Within PBEsol, interstitial O in YHf3N4 (space group P63/mmc) is found to have a binding energy of a single interstitial O atom of 1.61 eV, a partial atomic volume of a single added O atom of 11.1 Å³ and a change in total magnetic moment of the cell on adding one O atom of 0.00 μ_B.